DFT results

formula & case & method & remark & result \\
\hline
film of Er3Si5 on Si(111), with interfacial Bi & - & r²SCAN with HSE06 band edges & this method failed its lab check; 4f levels left out & electron barrier 0.05 eV; hole barrier 1.07 eV \\
BeTe(110) grown on GaAs(110) & - & r²SCAN+rVV10 with dielectric-dependent hybrid r²SCAN band edges & - & valence offset (film less substrate) -0.40 eV \\
SiO2(amorphous)/HfO2(largely crystalline) with a layer of 75% Rb–25% Ge mixed oxide & - & r²SCAN with HSE06's opening & a learned potential made the glass & computed slab gap 4.323 eV \\
Lu2O3(110) grown on Bi4Si3O12(110) & - & r²SCAN+rVV10 with HSE06 band edges & - & valence offset (film less substrate) 0.22 eV \\
ScB2(10-11)/Y2O3(110) interface & - & r²SCAN+rVV10 with HSE06 band edges & this method failed a lab check: a barrier's change between two metals on one substrate & electron barrier 1.51 eV; hole barrier 4.17 eV \\
SrBi2Ta2O9(100) grown on CuBr(100) & - & r²SCAN+rVV10 with HSE06 band edges & - & valence offset (film less substrate) -2.60 eV; conduction offset (film less substrate) -1.06 eV \\
B13C2(01-12) deposited on La2Si2O7(011) & - & r²SCAN+rVV10 & this method failed a lab check: work of separation & work of separation 1.73 J/m² \\
Ni3B(001) deposited on Cu2CdSiS4(110) & - & r²SCAN+rVV10 & this method failed a lab check: work of separation & work of separation 1.84 J/m² \\
N in place of C at the interface of TiC(111) on 4H-SiC(0001) & 3.05×10¹⁴ per cm² & DFT-r2SCAN & the cell has a built-in field; a lone dopant may differ; an idealized interface; this method failed its lab check on Si and Ge & electron barrier 1.08 eV; hole barrier 1.52 eV \\
a-Y0.8Ba0.2O1.4 on 4H-SiC & - & dielectric-dependent PBE0 & a learned potential made the glass & computed insulator gap 5.298 eV \\
Pr(0001) deposited on AgAlO2(11-20) & - & r²SCAN+rVV10 & - & shortest distance across 2.28 Å; interface dipole -0.36 eV \\
c-BN(110) deposited on WN(0001) & - & r²SCAN+rVV10 & this method missed its lab check & static permittivity of the film's bulk crystal along the normal 6.94; electronic permittivity of the film's bulk crystal along the normal 4.47 \\
CoSi2(111) deposited on Na2PtO2(010) & - & r²SCAN+rVV10 & - & shortest distance across 1.77 Å; interface dipole 2.56 eV \\
hexagonal Si3N4(10-10) grown on AlGaAs2(100) [zincblende (110)] & - & r²SCAN+rVV10 with HSE06 band edges & - & valence offset (film less substrate) -1.04 eV; conduction offset (film less substrate) 3.00 eV \\
NbPtSi on Ga2AsSb(110) & - & DFT-r2SCAN & - & interface energy 0.91 J/m² \\
Lu2O3(100) grown on AlN(11-20) & - & r²SCAN+rVV10 with HSE06 band edges & - & valence offset (film less substrate) -0.37 eV; conduction offset (film less substrate) -0.30 eV \\